DFT results

Q: What does r2SCAN+rVV10 give for Ca2Ir2InSn3 (Cm)?
A: The near-Fermi-level density of states (DOS, window half-width ≈ 0.4 eV) is 0.376 states/eV per atom.

Q: What does AM05 give for a neutral Tl vacancy (4-fold site) in Tl2CuAsO4 (P21) (32-atom cell) (remark: doubtful)?
A: The total magnetization of the cell is 0.000 μB and the maximum site-projected spin moment is 0.000 μB.

Q: What does HSE06 give for the tetragonal Fe$_{7}$Si (100) surface (I4/mmm) (film 3.9 angstroms in thickness) (remark: doubtful: it includes the strain energy of another functional's geometry)?
A: The surface energy is 2.04 J m-2.

Q: What does PET-OMat-S (machine-learned potential) give for a neutral iridium monovacancy (site 3 of 4) in tetragonal W$_{2}$Ir$_{9}$Pt (P4/mmm) (48-atom cell, μ$_{i}$ = μ$_{i}$(pure element))?
A: The ΔE$_{f}$ is 2.82 eV.

Q: What does r2SCAN give for the tetragonal BaCoSi (100) surface (P4/nmm) (film 7.8 angstroms in thickness)?
A: The workfunction is 2.76 eV.

Q: What does optPBE-vdW give for a magnesium-for-vanadium substitution in tetragonal ZnV$_{2}$O$_{4}$ (1 in every 8 substituted) (remark: doubtful: it includes the strain energy of another functional's geometry)?
A: The substitution energy E$_{sub}$ is -1.35 eV.

Q: What does r2SCAN give for the tetragonal CaCu$_{2}$Al$_{2}$ (100) surface (P4/nmm) (film 8.3 angstroms in thickness) (remark: doubtful)?
A: The near-Fermi-level density of states (DOS, window half-width ≈ 0.2 eV) is 0.505 states/eV per atom.

Task: estimate the HSE06 result for a vanadium-for-cobalt substitution in L12 CoPt$_{3}$ (1 in every 8 substituted).
Answer: near-Fermi-level density of states (DOS, window half-width ≈ 0.4 eV) 0.550 states/eV per atom, degree of spin polarisation around E$_{F}$ -1.42 %, total magnetization of the cell 24.28 μB and maximum site-projected spin moment 2.509 μB

Task: estimate the PBEsol result for orthorhombic ordered MgSc$_{2}$Sn$_{1.5}$Si$_{0.5}$ (Amm2).
Answer: optical reflectance for 589 nm light 49.03 %, refractive index at a wavelength of 589 nm 2.856, 589 nm extinction coefficient 2.747, refractive index at a wavelength of 193 nm 0.945 and 193 nm extinction coefficient 2.409

Task: estimate the LDA result for the (11-20) surface of Sc4InAl (P-6m2) (9.8 Å film) (remark: doubtful: it includes the strain energy of another functional's geometry).
Answer: surface energy 1.43 J m-2

Q: What does HSE06 give for a selenium-for-phosphorus substitution in tetragonal Al$_{3}$N$_{2}$P (I$\bar{4}$m2) (1 in every 9 substituted)?
A: The substitution energy E$_{sub}$ is 0.39 eV.

Task: estimate the LDA result for the tetragonal BaAl$_{2}$Te$_{4}$ (100) surface (P4/nbm) (film 8.4 angstroms in thickness).
Answer: CBM depth below vacuum 3.70 eV